Simulation summary

w-AlN, neutral nitrogen vacancy, 36-atom cell | r2SCAN+D3(BJ) (remark: doubtful) | net spin moment of the cell 1 μB
trigonal Hf₂ZrS₅Se (P3m1), vanadium dopant on a hafnium site (next to 3 S and 3 Se), 12.5% V | DFT (PBE) | net spin moment of the cell 1.002 μB | largest spin moment on one atom 1.157 μB
2H-MoS₂ (P6₃/mmc), neutral interstitial molybdenum, 24-atom cell | HSE06 hybrid DFT (remark: doubtful) | net spin moment of the cell 0.500 μB | largest spin moment on one atom 0.147 μB
ScGaAl2N4 (Pm), C substituting for N (next to 3 Al and 1 Sc), under +3% of biaxial strain in the (010) plane ({11-20} on the underlying hexagonal axes), 1 in 16 | optB88-vdW | net spin moment of the cell 0.998 μB | largest spin moment on one atom 0.318 μB
rhombohedral GaB₄N₅ (R3m), carbon dopant on a nitrogen site (site 1 of 5), 6.67% C | mBJ (remark: doubtful) | net spin moment of the cell 1 μB | largest spin moment on one atom 0.355 μB
WSeTe, niobium dopant on a tungsten site in a sheet, 14.3% Nb | DFT (PBE) (remark: doubtful: the moment doesn't fit the electron count, so bands are partly filled on this k-mesh) | net spin moment of the cell 0.556 μB | largest spin moment on one atom 0.096 μB
tetragonal ordered Hf₀.₅Zr₀.₅GeO₄ (I-4), bismuth dopant on a germanium site (site 2 of 2), 1 in 4 | r2SCAN meta-GGA | net spin moment of the cell 1 μB | largest spin moment on one atom 0.164 μB
monoclinic ordered W₀.₅Mo₀.₅S₁.₅Se₀.₅ (Cm), neutral molybdenum vacancy, 36-atom cell | DFT (PBE) | net spin moment of the cell 0.000 μB | largest spin moment on one atom 0.000 μB
rhombohedral AlInO₃ (R3c), neutral aluminum vacancy, 40-atom cell | r2SCAN+D3(BJ)-ATM | net spin moment of the cell 3 μB | largest spin moment on one atom 0.496 μB
orthorhombic ordered W₀.₇₅Mo₀.₂₅Se₂ (Pmm2), bromine dopant on a selenium site (site 4 of 4), 6.25% Br | WC (remark: doubtful) | net spin moment of the cell 0.126 μB | largest spin moment on one atom 0.060 μB
hexagonal Li₃As (P6/mmm), neutral arsenic vacancy, 32-atom cell | PBE+D3(BJ) (remark: doubtful: the moment doesn't fit the electron count, so bands are partly filled on this k-mesh) | net spin moment of the cell 0.889 μB | largest spin moment on one atom 0.017 μB
GaAl3O6 (R3), Zr substituting for Al (site 3 of 3), 1 in 12 | DFT (PBEsol) | net spin moment of the cell 0.926 μB | largest spin moment on one atom 0.474 μB